compound & space group & case & theory & remark & result \\
\hline
Rh & Fm$\bar{3}$m, #225 & oxygen atoms inserted at random interstitial positions, 5.8 per 100 lattice sites, atoms at rest, averaged over directions & PBEsol + Kubo-Greenwood & not checked against measurements & ρ$_0$ 22.2 uOhm cm; concentration-normalised residual resistivity of the defects 3.8 μΩ cm per % of sites \\
HfAl$_3$ & I4/mmm, #139 & chemical (antisite) disorder, D022 structure, long-range order parameter 0.75, where 1 is ordered and 0 random, atoms at rest, averaged over directions & PBEsol + Kubo-Greenwood & not checked against measurements; spin-orbit coupling, which is left out, would probably raise it & ρ$_0$ 132 uOhm cm \\